crystal  space group  method  result
LaCu6In6  #71  r²SCAN  electrons per atom (filled shells, La 5d) 2.7; band centre from the Fermi level (filled shells, La 5d) -2.44 eV; electrons per atom (filled shells, La 4f) 0.1; band centre from the Fermi level (filled shells, La 4f) -1.85 eV; electrons per atom (filled shells, Cu 3d) 9.7; band centre from the Fermi level (filled shells, Cu 3d) -3.18 eV
NaBa3Pu2O9  #1  r2SCAN+U  electrons per atom (filled shells, Ba 5p) 5.9; band centre from the valence band top (filled shells, Ba 5p) -11.46 eV; electrons per atom (filled shells, Pu 6d) 1.7; band centre from the valence band top (filled shells, Pu 6d) -3.49 eV; electrons per atom (filled shells, Pu 5f) 4.7; band centre from the valence band top (filled shells, Pu 5f) -1.84 eV
C16H10Cl2N2O4  #14  r2SCAN+rVV10  electrons per atom (filled shells, C 2p) 2.4; band centre from the valence band top (filled shells, C 2p) -5.92 eV; electrons per atom (filled shells, H 1s) 0.6; band centre from the valence band top (filled shells, H 1s) -7.27 eV; electrons per atom (filled shells, O 2p) 4.6; band centre from the valence band top (filled shells, O 2p) -3.73 eV
CsTlSn2Cl6  #15  r2SCAN+rVV10  electrons per atom (filled shells, Cs 5p) 6.0; band centre from the valence band top (filled shells, Cs 5p) -7.05 eV; electrons per atom (filled shells, Tl 6s) 1.9; band centre from the valence band top (filled shells, Tl 6s) -4.03 eV; electrons per atom (filled shells, Tl 6p) 0.7; electrons per atom (filled shells, Sn 5s) 1.8
YbYCl6  C2  r2SCAN+rVV10  electrons per atom (filled shells, Yb 5d) 1.8; electrons per atom (filled shells, Yb 4f) 13.1; band centre from the valence band top (filled shells, Yb 4f) -1.32 eV; electrons per atom (filled shells, Y 4d) 1.6; electrons per atom (filled shells, Cl 3p) 5.4; band centre from the valence band top (filled shells, Cl 3p) -1.21 eV
La2Rh2In  P4/mbm  r²SCAN  electrons per atom (filled shells, In 5s) 1.2; band centre from the Fermi level (filled shells, In 5s) -5.63 eV; electrons per atom (filled shells, In 5p) 2.0; band centre from the Fermi level (filled shells, In 5p) -2.08 eV
Rb2CaCu2Cl6  #12  r2SCAN+rVV10  electrons per atom (filled shells, Rb 4p) 6.0; band centre from the valence band top (filled shells, Rb 4p) -10.72 eV; electrons per atom (filled shells, Cu 3d) 9.8; band centre from the valence band top (filled shells, Cu 3d) -0.84 eV; electrons per atom (filled shells, Cl 3p) 5.7; band centre from the valence band top (filled shells, Cl 3p) -3.67 eV
Li2CrV(P2O7)2  #1  r2SCAN+U  electrons per atom (filled shells, O 2p) 5.0; band centre from the valence band top (filled shells, O 2p) -4.51 eV
Mg2(AsO4)F  #9  r²SCAN  electrons per atom (filled shells, F 2p) 5.8; band centre from the valence band top (filled shells, F 2p) -3.09 eV
ZrAs2Te  #6  r2SCAN+rVV10  electrons per atom (filled shells, Zr 4d) 3.0; band centre from the valence band top (filled shells, Zr 4d) -2.29 eV; electrons per atom (filled shells, As 4s) 1.7; band centre from the valence band top (filled shells, As 4s) -10.28 eV; electrons per atom (filled shells, As 4p) 3.3; band centre from the valence band top (filled shells, As 4p) -2.99 eV
YSc3  #187  r²SCAN  electrons per atom (filled shells, Y 4d) 2.2; band centre from the Fermi level (filled shells, Y 4d) -1.14 eV; electrons per atom (filled shells, Sc 3d) 1.8; band centre from the Fermi level (filled shells, Sc 3d) -0.91 eV
Hf2Pd2Cu2InAl  #115  r²SCAN  electrons per atom (filled shells, In 5s) 1.1; band centre from the Fermi level (filled shells, In 5s) -6.62 eV; electrons per atom (filled shells, In 5p) 2.6; band centre from the Fermi level (filled shells, In 5p) -3.18 eV; electrons per atom (filled shells, Al 3p) 2.6; band centre from the Fermi level (filled shells, Al 3p) -3.19 eV
Ti6Sb2S  #189  r²SCAN  electrons per atom (filled shells, S 3p) 4.4; band centre from the Fermi level (filled shells, S 3p) -6.57 eV
C13H9CdNO4  C2/c  r2SCAN+rVV10  electrons per atom (filled shells, C 2p) 2.7; band centre from the valence band top (filled shells, C 2p) -4.38 eV; electrons per atom (filled shells, O 2p) 4.8; band centre from the valence band top (filled shells, O 2p) -2.64 eV
AgAl2O2(AsO4)  C2/c  r²SCAN  electrons per atom (filled shells, As 4p) 1.2; band centre from the valence band top (filled shells, As 4p) -6.22 eV; electrons per atom (filled shells, O 2p) 5.1; band centre from the valence band top (filled shells, O 2p) -3.44 eV
Y2Pd2Ge3  Cmcm  r²SCAN  electrons per atom (filled shells, Y 4d) 2.1; band centre from the Fermi level (filled shells, Y 4d) -2.66 eV; electrons per atom (filled shells, Pd 4d) 9.2; band centre from the Fermi level (filled shells, Pd 4d) -3.64 eV; electrons per atom (filled shells, Ge 4s) 1.3; band centre from the Fermi level (filled shells, Ge 4s) -9.19 eV
TlAgZrTe3  #11  r2SCAN+rVV10  electrons per atom (filled shells, Tl 6s) 1.9; band centre from the valence band top (filled shells, Tl 6s) -5.26 eV; electrons per atom (filled shells, Tl 6p) 1.1; electrons per atom (filled shells, Ag 4d) 9.8; band centre from the valence band top (filled shells, Ag 4d) -4.78 eV; electrons per atom (filled shells, Zr 4d) 2.8
lanthanum(III) phosphate  #63  r²SCAN  electrons per atom (filled shells, O 2p) 4.9; band centre from the valence band top (filled shells, O 2p) -2.41 eV
CoAuAl2  #123  r²SCAN  electrons per atom (filled shells, Co 3d) 8.0; band centre from the Fermi level (filled shells, Co 3d) -2.42 eV; electrons per atom (filled shells, Au 5d) 9.6; band centre from the Fermi level (filled shells, Au 5d) -6.23 eV; electrons per atom (filled shells, Al 3p) 2.4; band centre from the Fermi level (filled shells, Al 3p) -4.89 eV
CuRh2O4  #141  r²SCAN  electrons per atom (filled shells, Cu 3d) 9.4; band centre from the Fermi level (filled shells, Cu 3d) -1.86 eV; electrons per atom (filled shells, Rh 4d) 7.3; band centre from the Fermi level (filled shells, Rh 4d) -2.65 eV; electrons per atom (filled shells, O 2p) 4.9; band centre from the Fermi level (filled shells, O 2p) -5.00 eV
L12 HfRh3  -  r²SCAN  electrons per atom (filled shells, Hf 5d) 2.9; band centre from the Fermi level (filled shells, Hf 5d) -2.90 eV; electrons per atom (filled shells, Rh 4d) 8.2; band centre from the Fermi level (filled shells, Rh 4d) -2.62 eV
Ag5(BF4)F4  #82  r²SCAN  electrons per atom (filled shells, Ag 4d) 9.9; band centre from the valence band top (filled shells, Ag 4d) -1.16 eV; electrons per atom (filled shells, B 2p) 0.8; band centre from the valence band top (filled shells, B 2p) -7.80 eV; electrons per atom (filled shells, F 2p) 5.6; band centre from the valence band top (filled shells, F 2p) -4.34 eV
Rh2Pt3Sn  Fddd  r²SCAN  electrons per atom (filled shells, Sn 5p) 2.6; band centre from the Fermi level (filled shells, Sn 5p) -4.80 eV
CdBO2(OH)  #14  r²SCAN  electrons per atom (filled shells, O 2p) 5.1; band centre from the valence band top (filled shells, O 2p) -3.11 eV